Calculated properties

## MgO6P2 in C2/c, no. 15
r2SCAN+rVV10 results
ε(0): 5.4

## CdCrO4 in Cmcm
the Bethe-Salpeter equation (on r2SCAN's bands) results
BSE-calculated electron–hole binding energy of the lowest-lying spin-singlet exciton: 1.249 eV
splitting between the lowest singlet and the lowest bright exciton: 316 meV
offset above S1 of the lowest singlet exciton that is not optically dark: 0.000 meV
total oscillator strength per unit volume of the lowest-energy bright exciton: 0.39 per nm³
oscillator strength f of the lowest-energy bright exciton, maximized over light polarization: 1.2 per nm³
E(S1) − E(T1): 459.3 meV

## C2N4Zr in C2/m, no. 12
HSE results
calculated min. direct gap: 3.09 eV

## TlTh2Te6 in Immm
r2SCAN+rVV10 results
volume: 34.9 Å³/atom